Hf1 Rh1 Sn1 (space group P-62c), neutral tin on the rhodium site (SnRh) (9-fold site), 36-atom cell, from the pure elements by PET-OMat-S (machine-learned potential) → E_f 3.67 eV